First-principles data

1. monoclinic HfO2 in P2_1/c, P_O, 3-fold O site, q = +1, relaxed to an off-site P_i–V_O-like geometry: r²SCAN distance r(P–Hf) to the 4th nearest Hf (counting atoms neighbouring P or its site before relaxation) 3.22 Å, stretching constant k(P–Hf) for the 4th nearest Hf among atoms neighboring P or its starting site 0.5 eV/Å²